Computed values

sphalerite-type GaN with Sr and Sn occupying 12.5% and 12.5% of the cation sublattice, respectively, relaxed lattice parameters and positions (zero stress), one Ga<sub>36</sub>Sr<sub>6</sub>Sn<sub>6</sub>N<sub>48</sub> SQS, no configurational averaging | r2SCAN+rVV10 | unit-cell volume per cation site 25.46 Å3
Lu-substituted polar orthorhombic ZrO<sub>2</sub> with Lu on 6.25% of cation sites and 1.56% of the O sites vacant to compensate it, film orientation (001), biaxial strain +2%, one Zr<sub>30</sub>Lu<sub>2</sub>O<sub>63</sub> SQS, switching path: uniform, via tetragonal | r2SCAN+rVV10 (remark: the tetragonal structure is no minimum here, so the path may pass by others) | volume per cation site at the transition state 35.14 Å3 | calculated bandgap (at the transition state) 4.1 eV
Be-substituted polar orthorhombic HfO<sub>2</sub> with Be on 3.12% of cation sites and 1.56% of the O sites vacant to compensate it, film orientation (111), +2% biaxial strain, single quasi-random Hf<sub>31</sub>BeO<sub>63</sub> supercell, lowest unconstrained path located for switching 32 formula units | r2SCAN+rVV10 | volume per cation site at the transition state 33.74 Å3 | calculated bandgap (at the transition state) 4.8 eV
wurtzite Al<sub>0.75</sub>Sc<sub>0.25</sub>N:Si with 6.25% cation-site substitution and 2.08% of cation sites vacant for charge compensation, Al<sub>32</sub>Sc<sub>12</sub>Si<sub>3</sub>N<sub>48</sub> SQS (one configuration), (0001) film strained biaxially by -3%, homogeneous +P to -P or reverse switching through the layered hexagonal structure | r2SCAN+rVV10 | volume per cation site at the transition state 19.86 Å3 | (c/a)_TS 1.516 | calculated bandgap (at the transition state) 2.5 eV